DFT results

Q: What does hybrid DFT (HSE06) give for an interfacial As dangling bond backed by three Ga, with F added, in HfO2/GaAs(110) (interface 1 (upper (110) face of GaAs under HfO2), 0.9 Å into GaAs) (remark: one site in one model; the site was built around H, so may be tight; a lower structure may be missing; the passivant doesn't stay bonded at the defect; the defect moves or rebonds away from this site; not checked against measurements)?
A: The binding energy of F relative to a free F atom (positive if bound), charge state -1 before and after binding is 3.87 eV, the F binding energy E_b (free-atom reference, E_F at the GaAs VBM, positive = bound) is 4.07 eV, the binding energy relative to an isolated F atom with the Fermi level at midgap of GaAs (positive = bound) is 4.69 eV and the binding energy relative to an isolated F atom with the Fermi level at the conduction band minimum of GaAs (positive = bound) is 5.32 eV.

Q: What does r2SCAN+rVV10 give for the band of the Si-O stretch of OH bonded to Si (the lower in wavenumber of 2 such; 2 modes per cell) at the reacting site after the step O-H* + SiMe3(OEt) → O-SiMe2(OEt)* + CH4 on a-SiO2 surface at a coverage of 4.1 OH/nm² (1.5 nm² surface cell) (remark: such values missed their lab check in r2SCAN+rVV10; one small patch, and a learned potential made the glass; the product may have lower forms)?
A: The lowest harmonic frequency in the band is 932 cm^-1, the maximum harmonic wavenumber among the band's modes is 963 cm^-1, the harmonic vibrational frequency for an electric field normal to the surface is 962 cm^-1 and the harmonic wavenumber for an electric field parallel to the surface is 955 cm^-1.

Task: estimate the r2SCAN on HSE06 geometries result for the Si-In pair (Si_Hf–In_Hf) in monoclinic HfO2 in No. 14 (charge 0, spin 1/2, about C1 symmetry, nucleus: Si with 5 O at 1.67 to 1.84 Å, part of the defect, 1.73 Å from the atom with the most spin) (remark: a lower, rearranged state exists).
Answer: N↑ − N↓ in the atom's Voronoi cell -0.004 electrons

Task: estimate the DD-PBE0 + transition-state theory with r2SCAN prefactors result for H_i in a-In-Zn-O (In:Zn = 2:1) (structure 5, 168 atoms per cell) (remark: a learned potential made the glass; the activation energy is too high, to judge by measurements).
Answer: log10 diffusion coefficient (cm²/s) of the defect with charge +1 at T = 100 °C -18.8, log10 diffusion coefficient (cm²/s) of the defect with charge +1 at T = 200 °C -15.0 and log10 diffusion coefficient (cm²/s) of the defect with charge +1 at T = 300 °C -12.6

Task: estimate the DFT (r2SCAN) result for an O atom (bonded to 3 Ga; 2.71 Å from the defect) at interstitial H (charge -1; as H on metal; nearest metals Ga at 1.7 Å, Ga at 1.8 Å, Ga at 2.7 Å, Ga at 2.9 Å and Zn at 3.2 Å) in a-InGaZnO (In:Ga:Zn = 1:4:1) (remark: such values missed their lab check; a learned potential made the glass; usually not the lowest form at this charge).
Answer: nuclear quadrupole coupling constant C_Q of ¹⁷O 5.74 MHz and quadrupole asymmetry parameter η 0.12

Q: What does PBEsol on HSE06 geometries give for vanadium substituting for Ga in InGaZnO4 in No. 10 (Ga and Zn ordered in rows, charge 0, spin 1, about Cs symmetry, nucleus: In with 6 O at 2.16 to 2.23 Å, 3.64 Å from the atom with the most spin)?
A: The e²Qq/h of ¹¹⁵In is 187 MHz and the N↑ − N↓ in the atom's Voronoi cell is 0.004 electrons.

Task: estimate the HISS result for a Si vacancy with added 2 H near the interface of HfO2/SiO2 on Si(001) (interface 1 (SiO2 on the upper Si(001) face), 3.0 Å into the Si) (remark: one site in one model; not checked against measurements).
Answer: energy released on binding 2 free H atoms at constant charge -2 5.94 eV

Task: estimate the r2SCAN-D4//ωB97X-D3(BJ) result for the gas-phase ligand exchange Sc(Me-amd)3 + BH3 → ScH(Me-amd)2 + BH2N(C(CH3)(NCH3))(CH3) (Me-amd: N,N'-dimethylacetamidinate) (remark: not checked against measurements; a lower saddle may exist).
Answer: H(TS) − ΣH(isolated starting reactants) at 298 K for step 2 of 2 on the singlet path 6.5 kJ/mol

Task: estimate the HSE06 at r2SCAN's lattice result for the vacancy-Si pair (V_Ga–Si_Ga) in alpha-GaN (charge -1, C1 symmetry, local vibrational mode: the highest of 6 found about its light atoms, mainly a stretch of N-Si) (remark: the defect has a further local mode, which wasn't calculated).
Answer: vibrational frequency in the harmonic approximation 939 cm^-1

Q: What does HISS + one-dimensional multiphonon theory with HSE06 coupling give for a vacancy on the Ti sublattice in anatase TiO2 in No. 141 (N↑ − N↓ equivalent to 2 μB at q = 0 and 1 μB at q = -1, higher-lying local minimum at q = -1) (remark: one charge is never the lowest (negative U); such values missed their lab check badly, and real capture can be far faster)?
A: The direct nonradiative multiphonon electron capture cross section at room temperature, initial charge state 0 is 9.1e-16 cm².

Q: What does r2SCAN+rVV10 give for an individual B atom on the (0001) surface of Os?
A: The adatom–Os bond length (shortest) at the most stable site is 2.04 Å, the z_ad − z_top(clean) at the lowest-energy site is 1.23 Å, the QTAIM (Bader) charge at the minimum-energy site is 0.05 e, the absolute Hirshfeld spin moment of the adatom at its most stable site is 0.00 μ_B and the E(hcp) − E(fcc) is -0.524 eV.

Task: estimate the rev-vdW-DF2 result for the band of the scissor of NH2 bonded to two Ru (2 modes per cell) at the reacting site after the step N2H4 → NH2* + NH2* (N2H4 dissociates at its N-N bond) on clean (0001) surface of ruthenium (1.0 nm² surface cell) (remark: not checked against measurements; the product may have lower forms).
Answer: out-of-plane IR intensity per cell 53 km/mol

Task: estimate the rev-vdW-DF2 result for the reaction CH3OH* → CH2OH* + H* on Sc/Si-terminated ScSi(010) (axes c < a < b) (remark: this method missed its lab check).
Answer: forward barrier E_a,fwd, referenced to the adsorbed reactant 1.14 eV and transition-state energy relative to the gas-phase reactant 0.19 eV

Q: What does optB88-vdW//rev-vdW-DF2 give for the reaction Al(CH3)3* → Al(CH3)2* + CH3* on the Al/Ir termination of IrAl(110) precovered by F at 9.8 per nm² (supercell area of 1.02 nm²) (remark: the same calculation in rev-vdW-DF2 missed its lab check on clean surfaces' barriers; the layer has a lower arrangement that the search missed; the surface itself rearranges; the layer rearranges into a higher form than its reference, and a lower one may exist; the search may have missed a lower arrangement of the layer; may include a further rebuilding of the surface; the clean surface was searched harder than the layer; an earlier saddle may be higher; the clean surface's value is doubtful; it binds differently on the clean surface)?
A: The change in apparent activation energy relative to the clean surface, both measured from the gas phase is -0.50 eV.

Q: What does hybrid DFT (HSE06) give for the Fe-Au pair (Fe_i–Au_Si) in diamond cubic Si (charge -1, spin 2, about Cs symmetry, nucleus: Si with 4 Si at 2.33 to 2.36 Å, 4.74 Å from the atom with the most spin, mean of 2 alike) (remark: the ground state is unsure; the isotropic part lacks core polarization)?
A: The ²⁹Si HFC A_xx (principal value of smallest magnitude) is -8.50 MHz, the ²⁹Si hyperfine parameter A_2 (principal values ordered by magnitude) is -8.71 MHz and the silicon-29 hyperfine interaction along the principal axis of strongest coupling is -13.3 MHz.

Q: What does DD-PBE0 on HSE06 geometries give for Ir on Ti's site in tetragonal SrTiO3 in I4/mcm (charge +1, spin 1, about C1 symmetry, nucleus: Ti with 6 O at 1.86 to 2.11 Å, 3.99 Å from the atom with the most spin, mean of 2 alike) (remark: hardly checked against measurements for such a metal; some of the distortion may be the host's own)?
A: The A_iso(⁴⁷Ti) is 0.54 MHz and the ⁴⁷Ti anisotropic hyperfine coupling b (A∥ = a + 2b) is -0.03 MHz.

Task: estimate the HISS result for the arsenic vacancy with 2 added hydrogen atoms near the interface of Al2O3 on As-terminated GaAs(001) (0.7 Å inside the GaAs from interface 1, where its top As-terminated (001) surface meets Al2O3) (remark: one site in one model; shallow levels aren't counted).
Answer: most stable defect charge state with the Fermi energy at the valence-band maximum of GaAs 1 e and q (E_F at GaAs CBM) -1 e

Task: estimate the LAK on r2SCAN geometries result for an O atom (bonded to 1 In and 2 Zn; 3.64 Å from the defect) at interstitial H (charge -1; as a hydroxyl; nearest metals Zn at 2.5 Å, Zn at 2.6 Å, Ga at 2.6 Å, Zn at 2.7 Å and Zn at 3.0 Å) in amorphous In-Ga-Zn oxide (In:Ga:Zn = 5:1:6) (remark: such values missed their lab check; a learned potential made the glass; it may ionize in a larger cell; metals trap two of the electrons, and in HSE06 such forms are almost never as stable as charge +1; includes a lasting rearrangement of the glass).
Answer: nuclear quadrupole coupling constant C_Q of ¹⁷O 3.57 MHz

Task: estimate the HSE06 ΔSCF on r2SCAN+rVV10 geometries result for a C atom (bonded to 3 H and Al, and to Ga of the surface) of intact adsorbed AlMe3 on bare GaAs (110) substrate (coverage 0.74 × 10¹⁴ cm⁻²) (remark: not checked against measurements).
Answer: C 1s XPS chemical shift vs. gas-phase Al(CH3)3 (its C bonded to 3 H and Al) -0.55 eV

Task: estimate the HSE06 ΔSCF on r2SCAN+rVV10 geometries result for an O atom (bonded to C, and to 2 La of the surface) of intact adsorbed acetic acid on clean (0001) surface of hexagonal La2O3 (coverage 0.83 × 10¹⁴ cm⁻²) (remark: its lab check passed, but had no case like this; at best metastable, as a reacted form is lower; a little less sure, as it converged slowly).
Answer: E_B(O 1s) (adsorbate-free surface E_vac = 0, calibrated to one experimental line) 534.86 eV

Task: estimate the DD-PBE0 on HSE06 geometries result for O on N's site next to a vacancy of B in BN in F-43m (charge 0, spin 1, about C3v symmetry).
Answer: integrated spin density summed over all B sites -0.03 electrons, integrated spin density summed over all N sites 2.02 electrons and integrated spin density summed over all O sites 0.00 electrons

Task: estimate the r2SCAN on HSE06 geometries result for the Si-Si pair (Si_Al–Si_Al) in sapphire (Al2O3) (charge -1, spin 1/2, about C3 symmetry, nucleus: O with 1 Si at 1.79 Å and 3 Al at 1.85 to 2.03 Å, 1.79 Å from the atom with the most spin, mean of 3 alike) (remark: this charge is never the stable one; in a test radical the isotropic part was over 25% off the all-electron value).
Answer: ¹⁷O isotropic hyperfine coupling constant -71.3 MHz and anisotropic ¹⁷O hyperfine coupling constant b (A∥ = a + 2b) -11.1 MHz

Task: estimate the r2SCAN+rVV10//rev-vdW-DF2 result for the loss of one H atom from adsorbed CH3CH2I to the Mo(110) surface, leaving CH3CHI* and H*, at a CH2CHCH2 precoverage of 2.7 per nm² (supercell area of 1.12 nm²) (remark: the same calculation in rev-vdW-DF2 missed its lab check on clean surfaces' barriers; the barrier may be too high, as the path starts above the reactants' lowest state; any barrier to entering the layer is left out; a reactant or product has no intact minimum; further bonds break past the saddle).
Answer: transition-state energy relative to the gas-phase reactant -0.33 eV

Task: estimate the harmonic transition-state theory on optB88-vdW//rev-vdW-DF2 result for the reaction Ti(N(CH3)2)3(Cp)* → Ti(CH3NCH2)(N(CH3)2)2(Cp)* + H* on Si/Ti-terminated C54-TiSi2(131) (axes a < b < c) (remark: the same calculation in rev-vdW-DF2 missed its lab check on barriers; an adsorbate's ring lies on the surface, and has nearly left its metal; the barrier may be too low, as DFT didn't follow the whole path).
Answer: log10 of the rate constant of the forward reaction in s⁻¹ at 200 °C 2.9, log10 of the rate constant of the forward reaction in s⁻¹ at 300 °C 4.5 and log10 of the rate constant of the forward reaction in s⁻¹ at 400 °C 5.7